DFT results

PET-MAD-S 1.6 (machine-learned potential) run on K₂CdSiTe₄ (I4̄2m) finished: B_0 = 20 GPa
SevenNet-0 (machine-learned potential) run on ZrTi4N5 (I4/mmm) finished: B_0 = 291 GPa
r²SCAN run on Ga4AlBP6 (P3m1) finished: B_0 = 94 GPa
SevenNet-l3i5 (machine-learned potential) run on Ce2LiCuO2S2 (P21/m) finished: B_0 = 70 GPa